Simulation summary

We ran r²SCAN on LaPdAl2 (Cmcm) and found that its volume-normalized absorption cross section of a small nanosphere in water (400–700 nm) is 26 μm²/μm³ and its volume-normalized absorption cross section of a small nanosphere in water (700–1350 nm) is 5.9 μm²/μm³.

When Hf2Mn3Ni (R-3m) is calculated with r²SCAN, the volume-normalized absorption cross section of a small nanosphere in water (400–700 nm) is 14 μm²/μm³ and the volume-normalized absorption cross section of a small nanosphere in water (700–1350 nm) is 4.4 μm²/μm³.